DFT results

Calculations on Pd solute at the (21-31) twin boundary in hexagonal close-packed Ru (Γ = 1/0.93 atoms/nm²) with RPBE (remark: only its sign in r2SCAN was checked against measurements) yield a ΔW_sep per solute atom (Rice-Wang), solute at the most stable site of either fracture surface, negative for embrittlement of -0.95 eV.

With DFT-PBEsol, we obtain for the band of the Ge-H stretch of GeH bonded to three Si (one mode per cell) at the reacting site after the step H2O(g) → OH* + H* (at the two atoms of one dimer (bare Si and bare Ge)) on bare Si(001)-2×1 (supercell cross-section 2.4 nm²) (remark: the product may have lower forms) an average length of the bonds undergoing the stretching vibration of 1.546 Å.

Calculations on the As_{N}–Li_{Ga} complex in wurtzite GaN (charge -1, spin 1/2, about C3v symmetry, nucleus: N with 3 Ga at 1.89 to 1.90 Å and 1 Li at 1.96 Å, 3.05 Å from the atom with the most spin, mean of 3 alike) with DD-PBE0 on HSE06 geometries yield an a_iso(¹⁴N) of 13.4 MHz, a dipolar hyperfine coupling T of ¹⁴N (A∥ = A_iso + 2T) of 4.58 MHz, a CQ(¹⁴N) of -1.81 MHz and a net spin within the atom's Voronoi cell of 0.090 electrons.

Calculations on parallel bilayer MoS2 on the sliding pathway with initial state AbA BcB and final state AbA CaC (strain: +1% biaxial, stacking order: bottom → top, anions: uppercase) with optB86b-vdW (remark: not checked against measurements) yield a critical shear stress for interlayer sliding of 500 MPa.

Calculations on zinc selenide (ZnSe) in F-43m (under uniaxial tension along [110], all other stress components relaxed) with DFT-r2SCAN yield a dilatation at 30% applied strain in tension of 3.4 %, a dilatation at 32.5% applied strain in tension of 2.8 % and a dilatation at 35% applied strain in tension of 2.0 %.

With r²SCAN with semicore states, we obtain for a Ga atom (bonded to 4 O at 1.81 to 1.88 Å) (the lower in coupling of 2 such) in gallium zinc oxide (amorphous, 1 Ga per 2 Zn) (no defects, quench #3) (remark: such values missed their lab check; a learned potential made the glass) a ⁷¹Ga C_Q of -12.6 MHz.

Calculations on the gas-phase protolysis Ta(CH3)3(NH2)Cl + NH3 → Ta(CH3)3(NH2)2 + HCl with ωB97M-V//ωB97X-D3(BJ) yield an Eckart tunneling coefficient of the highest-lying transition state at 100 °C of 1, an Eckart tunneling coefficient of the highest-lying transition state at 200 °C of 1, an Eckart tunneling coefficient of the highest-lying transition state at 300 °C of 1 and an Eckart tunneling coefficient of the highest-lying transition state at 400 °C of 1.

With ωB97M-V/C-PCM//B3LYP-D4, we obtain for the aqueous cleavage of the Sn-O bond of Sn(OH)3-OIn(OH)2(H2O) (a cluster model of an oxide of In, Ga, Zn or Sn, such as IGZO or ITO) by water (pure-water hydrolysis, 3 explicit water molecules added) (remark: this method missed its lab check; the change with temperature is unreliable; the metal has fewer neighbors than in many solids, so may react far more easily than its film; the metal may hold too few waters; ωB97M-V's barriers on metals are below measured ones; forms with a further bridge, which can be much lower, were left out) a log10 of the Eyring rate constant per bond (s⁻¹) in pure water at 80 °C of 6.8 and a log10 of the Eyring rate constant per bond (s⁻¹) in pure water at 160 °C of 8.2.

With LDA on r²SCAN+rVV10 geometries, we obtain for a slab model of the monoclinic Hf0.5Zr0.5O2 (011) surface (P21/c, free-standing, 8 cation layers) (layered Hf/Zr ordering, 3 adsorbed NH3 per face, 38 Å² surface cell) (remark: not checked against measurements; sensitive to the arrangement of H) an absolute vacuum-level difference between the two surfaces of 0.11 eV.

With r²SCAN with a full core hole, we obtain for an O atom (neighbours In at 2.06 Å (which has 6 O), In at 2.07 Å (5 O), In at 2.14 Å (5 O)) in amorphous In-Ga-Zn-O (In:Ga:Zn = 3:1:1) (no defects, quench #6, broadening = 1 eV, energy calibrated to expt. ZnO peak) (remark: such values missed their lab check; a learned potential made the glass) an onset energy of the oxygen K-edge NEXAFS spectrum at the 0.25 Mb level of 531.23 eV, a center of gravity of the O K-edge absorption from 528 to 548 eV of 538.60 eV, an O K-edge XAS peak position (1st of 2 peaks) of 532.7 eV and an O K-edge absorption peak energy (2nd of 2 peaks) of 541.6 eV.

With r²SCAN+rVV10, we obtain for the reaction B-O + H2S → B-SH + H-O of one molecule with one B-O bond in B/P co-doped amorphous silica (3 B and 2 P per 14 Si, Si28B6P4O75 supercell) (single site picked for low TS energy, d(B–O) = 1.37 Å, attacked B coordination 3 O, leaving O coordination 1 B + 1 Si, ∠B–O–Si = 118°) (remark: the glass is a bond-switching model; the attacked bond doesn't fully break) a reaction-energy zero-point correction ΔZPE (free gas and pristine glass as reference) of 0.14 eV.

Calculations on the reaction OH(surface) + 1/2 Br2(g) → Br(surface) + 1/2 O2(g) + 1/2 H2(g) on hydroxylated monoclinic ZrO2(001), with 7.5 bridging OH per nm², after replacing 5.6 OH per nm² by Br (1.07 nm² cell) with rev-vdW-DF2//r²SCAN+rVV10 (remark: not checked against measurements) yield an average ΔE of reaction over the coverage range from zero to the present coverage of 2.02 eV.